Formula, Symmetry, Case, Theory, E(0/+) - E_VBM [eV], E_CBM - E(0/+) [eV]
alpha-quartz SiO2, P3221, "Cr on Si's site, net spin 1 μB at charge +1 and 2 μB at charge 0", DD-r²SCAN, 2.27, 8.31